Simulation summary

compound	space group	expt.	method	remark	result
Cr1 Pd6 Te2	I-4m2	-	DFT (r2SCAN)	-	largest local moment 3.49 μ_B; magnetization 0.00 T; abs(P(E_F)) 0.00 %; FM stabilisation energy against the most favourable competing order -53 meV per magnetic atom
γ-lithium iron(III) oxide	-	ordered moment = 4.5 μB (tetragonal, for Fe, 77 K)	r2SCAN+U	-	largest local moment 3.96 μ_B; magnetization 0.00 T; FM stabilisation energy against the most favourable competing order -176 meV per magnetic atom
Ti4N	Pm-3m	-	DFT (r2SCAN)	-	largest local moment 0.69 μ_B; magnetization 0.00 T; abs(P(E_F)) 0.00 %; FM stabilisation energy against the most favourable competing order -10.6 meV per magnetic atom
Co1 Ga1 Mn1	P3m1	-	DFT (r2SCAN)	the magnetic order is undecided	largest local moment 3.29 μ_B; magnetization 0.33 T; abs(P(E_F)) 62 %; FM stabilisation energy against the most favourable competing order -17 meV per magnetic atom